Computed values

RPBE//r²SCAN+rVV10 predicts that the etch step (*Si)GeHCl2 + H2O(g) → *SiH + GeHCl2(OH)(g) (H2O breaking the last Ge-Si back bond) on Si(111) surface with each topmost Si atom bonded to one H atom (simulation box with 1.15 nm² in-plane area) (remark: not checked against measurements) has a reactant adsorption energy (negative if bound) of 0.01 eV, a ΣE(isolated products) − ΣE(isolated reactants) of -0.11 eV, a ΔE (separated reactants → adsorbed products) of 0.05 eV and a desorption energy of the gas-phase product of -0.17 eV.